Calculated properties

| Crystal | Symmetry | System | Method | Remark | Volume [Å³ per atom] |
|---|---|---|---|---|---|
| MgY2Zn2Cd2 | P-1 | - | PBEsol | - | 21.4 |
| MgHg3STe3 | Pmm2 | - | r2SCAN | - | 32.1 |
| Ti3MoCu3 | R3m | - | SevenNet-0 (machine-learned potential) | doubtful: it relaxed to a cell whose proportions differ from the given one's by over 8% | 14.7 |
| scheelite-type calcium selenate | - | - | PBEsol | - | 12.3 |
| Sc5Ga3 | P63/mcm | - | PBEsol | - | 20.4 |
| In2PAs | Pm | +0.5% isotropic strain within the (100) plane | PBEsol | - | 26.9 |
| Zr3Zn4Si2 | P-62m | - | r2SCAN | - | 16.4 |
| CaSnTeO6 | P312 | - | MACE-MPA-0 (machine-learned potential) | - | 14.0 |